Calculated properties

Q: What does r2SCAN give for HfZrMo2O10 (hafnium zirconium molybdenum oxide) (P-1) (remark: doubtful: the cell and its end members may not have kept one structure)?
A: The energy of mixing from ZrMoO5 and HfMoO5 in the C2/c structure is -0.422 meV/atom.